First-principles data

Co2Au10InSn3 (space group Cm), no spin | DFT (LDA) (remark: doubtful: it includes the strain energy of another functional's geometry) | energy relative to the ferromagnetically initialized state -23.35 meV per Co atom
PtCoO4 (space group I4_1md, no. 109), non-spin-polarized | rMS-RPBEl (remark: doubtful: it includes the strain energy of another functional's geometry) | energy relative to the ferromagnetically initialized state 23.50 meV per Co atom
Co4Sc5Sb (space group P4/mmm, no. 123), collinear AFM, moments changing sign from one (110) plane to the next | MS-PBEl (remark: doubtful: it includes the strain energy of another functional's geometry) | energy relative to the ferromagnetically initialized state 69.43 meV per Co atom
Rb2CoF4 (space group I4/mmm), no spin | DFT-r2SCAN (remark: doubtful: it includes the strain energy of another functional's geometry) | energy relative to the ferromagnetically initialized state 1123 meV per Co atom
PtCoBr6 (space group C2/m, no. 12), collinear AFM, moments changing sign from one (110) plane to the next | DFT-r2SCAN (remark: doubtful: it includes the strain energy of another functional's geometry) | energy relative to the ferromagnetically initialized state -1.89 meV per Co atom
AuCo4 (space group I4/m, no. 87), non-spin-polarized | DFT-HSE06 (remark: doubtful: it includes the strain energy of another functional's geometry) | energy relative to the ferromagnetically initialized state 1333 meV per Co atom
CoSnF6 (space group I4/m), spins alternating (110) planes | DFT-r2SCAN (remark: doubtful: the cells may differ in a second way, such as a distortion that only some of them made, so their differences needn't come from the stated change) | energy relative to the ferromagnetically initialized state -482.0 meV per Co atom
Co3Si (space group Pm-3m, no. 221), collinear AFM, moments changing sign from one (111) plane to the next | DFT-HSE06 (remark: doubtful: it includes the strain energy of another functional's geometry) | energy relative to the ferromagnetically initialized state 190.0 meV per Co atom
D019 WCo3 (space group P63/mmc), no spin | TM (remark: doubtful: it includes the strain energy of another functional's geometry) | energy relative to the ferromagnetically initialized state 15.60 meV per Co atom
ordered Rb0.5K0.5Co2Te2 (space group C2/m, no. 12), non-spin-polarized | DFT (LDA) (remark: doubtful: it includes the strain energy of another functional's geometry) | energy relative to the ferromagnetically initialized state -13.14 meV per Co atom
AlCoLa3S7 (space group P6_3, no. 173), non-spin-polarized | DFT-HSE06 (remark: doubtful: it includes the strain energy of another functional's geometry) | energy relative to the ferromagnetically initialized state 1596 meV per Co atom
Co3GeSi (space group Cmcm, no. 63), non-spin-polarized | WC (remark: doubtful: it includes the strain energy of another functional's geometry) | energy relative to the ferromagnetically initialized state 12.86 meV per Co atom